Task: estimate the r²SCAN+U result for Ni2GaSbO6 (R3).
Answer: u$_{rms}$ of Ni along c at 298 K 0.064 Å, root-mean-square displacement of nickel perpendicular to the c axis at 298 K 0.060 Å, u$_{rms}$ of Ga along c at 298 K 0.064 Å, root-mean-square displacement of gallium perpendicular to the c axis at 298 K 0.060 Å, u$_{rms}$ of Sb along c at 298 K 0.052 Å and root-mean-square displacement of antimony perpendicular to the c axis at 298 K 0.050 Å

Q: What does r²SCAN+U give for Zn2CoWO6 (R3)?
A: The u$_{rms}$ of Zn along c at 298 K is 0.148 Å, the root-mean-square displacement of zinc perpendicular to the c axis at 298 K is 0.080 Å, the u$_{rms}$ of Co along c at 298 K is 0.083 Å, the root-mean-square displacement of cobalt perpendicular to the c axis at 298 K is 0.067 Å, the u$_{rms}$ of W along c at 298 K is 0.060 Å and the root-mean-square displacement of tungsten perpendicular to the c axis at 298 K is 0.063 Å.

Task: estimate the r²SCAN+U result for CoAl$_4$B$_2$O$_{10}$ (P2$_1$/c, no. 14).
Answer: root-mean-square displacement of boron atoms along a at 298 K 0.059 Å, rms displacement of B along the b axis at 298 K 0.052 Å, u$_{rms}$ of B along c at 298 K 0.059 Å, root-mean-square displacement of oxygen atoms along a at 298 K 0.061 Å, rms displacement of O along the b axis at 298 K 0.058 Å and u$_{rms}$ of O along c at 298 K 0.059 Å

Q: What does DFT (r2SCAN) give for Na$_2$CaP$_4$O$_{12}$ (P4/nbm, no. 125)?
A: The u$_{rms}$ of Na along c at 298 K is 0.126 Å, the root-mean-square displacement of sodium perpendicular to the c axis at 298 K is 0.138 Å, the u$_{rms}$ of Ca along c at 298 K is 0.091 Å, the root-mean-square displacement of calcium perpendicular to the c axis at 298 K is 0.082 Å, the u$_{rms}$ of P along c at 298 K is 0.076 Å and the root-mean-square displacement of phosphorus perpendicular to the c axis at 298 K is 0.073 Å.

Task: estimate the DFT (r2SCAN) result for RbDyO2 (R-3m).
Answer: u$_{rms}$ of Rb along c at 298 K 0.100 Å, root-mean-square displacement of rubidium perpendicular to the c axis at 298 K 0.108 Å, u$_{rms}$ of Dy along c at 298 K 0.076 Å, root-mean-square displacement of dysprosium perpendicular to the c axis at 298 K 0.062 Å, u$_{rms}$ of O along c at 298 K 0.084 Å and root-mean-square displacement of oxygen perpendicular to the c axis at 298 K 0.079 Å

Task: estimate the DFT (r2SCAN) result for BiGeF$_7$ (P2$_1$, no. 4).
Answer: root-mean-square displacement of fluorine atoms along a at 298 K 0.128 Å, rms displacement of F along the b axis at 298 K 0.134 Å and u$_{rms}$ of F along c at 298 K 0.120 Å

Q: What does DFT (r2SCAN) give for KAgNpS3 (Cmcm)?
A: The root-mean-square displacement of neptunium atoms along a at 298 K is 0.075 Å, the rms displacement of Np along the b axis at 298 K is 0.111 Å, the u$_{rms}$ of Np along c at 298 K is 0.078 Å, the root-mean-square displacement of sulfur atoms along a at 298 K is 0.101 Å, the rms displacement of S along the b axis at 298 K is 0.116 Å and the u$_{rms}$ of S along c at 298 K is 0.102 Å.

Q: What does r²SCAN+U give for CrWO$_4$ (Cmmm, no. 65)?
A: The root-mean-square displacement of oxygen atoms along a at 298 K is 0.069 Å, the rms displacement of O along the b axis at 298 K is 0.069 Å and the u$_{rms}$ of O along c at 298 K is 0.062 Å.

Q: What does r²SCAN+rVV10 give for TlNdSe$_2$ (R$\bar{3}$m, no. 166)?
A: The u$_{rms}$ of Tl along c at 298 K is 0.146 Å, the root-mean-square displacement of thallium perpendicular to the c axis at 298 K is 0.152 Å, the u$_{rms}$ of Nd along c at 298 K is 0.111 Å, the root-mean-square displacement of neodymium perpendicular to the c axis at 298 K is 0.090 Å, the u$_{rms}$ of Se along c at 298 K is 0.104 Å and the root-mean-square displacement of selenium perpendicular to the c axis at 298 K is 0.101 Å.

Q: What does r²SCAN+rVV10 give for K$_2$SiP$_2$ (Ibam, no. 72)?
A: The root-mean-square displacement of potassium atoms along a at 298 K is 0.145 Å, the rms displacement of K along the b axis at 298 K is 0.145 Å, the u$_{rms}$ of K along c at 298 K is 0.153 Å, the root-mean-square displacement of silicon atoms along a at 298 K is 0.106 Å, the rms displacement of Si along the b axis at 298 K is 0.108 Å and the u$_{rms}$ of Si along c at 298 K is 0.094 Å.

Q: What does DFT (r2SCAN) give for V3S4 (P63/m)?
A: The u$_{rms}$ of V along c at 298 K is 0.079 Å, the root-mean-square displacement of vanadium perpendicular to the c axis at 298 K is 0.084 Å, the u$_{rms}$ of S along c at 298 K is 0.076 Å and the root-mean-square displacement of sulfur perpendicular to the c axis at 298 K is 0.080 Å.

Task: estimate the DFT (r2SCAN) result for Li$_2$MnSnS$_4$ (Pna2$_1$, no. 33).
Answer: root-mean-square displacement of tin atoms along a at 298 K 0.106 Å, rms displacement of Sn along the b axis at 298 K 0.110 Å, u$_{rms}$ of Sn along c at 298 K 0.107 Å, root-mean-square displacement of sulfur atoms along a at 298 K 0.120 Å, rms displacement of S along the b axis at 298 K 0.119 Å and u$_{rms}$ of S along c at 298 K 0.118 Å